1. bare θ-TaN(0001), ending in Ta, etch step CH3F(g) → CH3 (on 3 Ta) + F (on 3 Ta) (CH3F breaking its C-F bond), 0.89 nm² cell: RPBE//r2SCAN+rVV10 (remark: not checked against measurements; its electronic state is in doubt; the surface is metastable, as it has a lower form) initial-state adsorption energy E_ads (negative values indicate binding) 0.09 eV, ΔE_rxn (separated reactants → product) -3.27 eV
2. Fe-substituted GaN in the layered hexagonal phase, kept flat, with Fe at 8.33% cation-site occupancy, fully relaxed, single Ga₄₄Fe₄N₄₈ SQS: DFT (r2SCAN) (remark: not checked against measurements) energy above the wurtzite phase 455.6 meV per formula unit